When Au3SiP7 in P21/m, No. 11 is calculated with HSE06, the theoretical min. direct gap is 0.43 eV, the theoretical SOC-corrected band gap is 0.26 eV and the theoretical lowest direct energy gap with spin–orbit effects is 0.45 eV.
When MgNb3O8 in Cm, No. 8 is calculated with HSE06, the theoretical min. direct gap is 0.81 eV.
When Cs2RbSrBr5 in Immm, No. 71 is calculated with HSE06, the theoretical min. direct gap is 4.82 eV and the theoretical SOC-corrected band gap is 4.75 eV.
We ran HSE06 on Na5AuAs2 in R-3m, No. 166 and found that its theoretical min. direct gap is 1.42 eV, its theoretical SOC-corrected band gap is 0.79 eV and its theoretical lowest direct energy gap with spin–orbit effects is 1.33 eV.